perturbation theory (r2SCAN) gives MgGa2SnAs4 [I-42m] an electronic permittivity, as AMSET was given it of 11.0.
r2SCAN+U predicts that LaFeGe2O7 [P21/c] has a magnetic moment of 0.00 μB/atom.
r2SCAN predicts that LiAl3GeSb2 [Imm2] (temperature: 300, carriers: holes, doping: 19) has a calculated band gap with spin-orbit coupling of 0.78 eV.
r2SCAN predicts that BaW6Br3Cl11 [P1] has a bulk modulus of 7 GPa.